LaOsH$_{6}$ (R-3m) (on the lattice of ThOsH6) was studied in DFT-PBEsol, where its calculated E$_{gap}$ equals 0.00 eV.
Within PBEsol0, In$_{8}$PAs$_{6}$Sb (R3m) is found to have a calculated E$_{gap}$ of 0.17 eV.
Within r2SCAN+rVV10, CdY$_{2}$PbO$_{6}$ (R3) (on the lattice of CdBi2PbO6) is found to have a calculated E$_{gap}$ of 1.71 eV.
Within DFT-HSE06, TiWCu (P4/nmm) (+3.6% biaxial strain in the (110) plane, other dimensions held) is found to have a calculated E$_{gap}$ of 0.00 eV.